Ge2O8SiZr (P2/m, No. 10); PBE; formation enthalpy -2.14 eV atom⁻¹
S3TeZn4 (P3m1, No. 156); PBEsol (remark: doubtful: the gap is so narrow that the bands may be inverted); average electron effective mass 0.12 mₑ